lead metastannate (space group P4mm, tetragonal), in the unit cell of PbTiO3 by PBEsol (remark: without LO-TO splitting) => ω_max(Γ) 814 cm⁻¹
WSnSe4 (space group P3m1), on the lattice of WSnS4 by r²SCAN+rVV10 => density of states N(E) averaged over approximately EF ± 0.2 eV 0.184 states/eV per atom